Calculated properties

- SrCdBiF (P4/nmm), uniaxial strain ∥ [110]: +2%: r²SCAN minimum optical phonon frequency ω_min at the Γ point (imaginary modes negative) 40.17 1/cm
- NiAu (P4/nmm): r²SCAN (remark: without LO-TO splitting) highest-frequency Γ mode without LO–TO splitting 250 1/cm
- Pd4SiGe3 (Pmm2): HSE volume per atom 20.1 Å^3/atom
- Sr6Te4SSe (C2/m): PET-OMAD-S (machine-learned potential) volume per atom 33.3 Å^3/atom